RbMg(CO$_{3}$)F (P$\bar{6}$2m) / r²SCAN / maximum Pockels coefficient r$_{max}$ 1.05 pm/V / largest EO figure of merit n³r 4.06 pm/V / highest n³r normalized by the relative permittivity in the field direction 0.57 pm/V
gamma-calcium metaphosphate / r²SCAN / maximum Pockels coefficient r$_{max}$ 0.36 pm/V / largest EO figure of merit n³r 1.41 pm/V / highest n³r normalized by the relative permittivity in the field direction 0.24 pm/V